Calculated properties

1. wurtzite Ga0.75Sc0.25N alloyed with Lu at 12.5% of the cation sites, stress-free, one quasi-random Ga30Sc12Lu6N48 cell: LDA (remark: the same calculation in HSE06 missed its lab check) computed band-gap energy (counting any defect levels) 2.45 eV
2. polar o-ZrO2 with 12.5% of the cations replaced by Al, placed by filling adjacent cation planes normal to its b axis in turn, and 3.12% of the O sites vacant for compensation, stress-free, Zr28Al4O62 cell: HSE06 (remark: not checked against measurements; the polar phase is strongly distorted) computed band-gap energy (counting any defect levels) 5.32 eV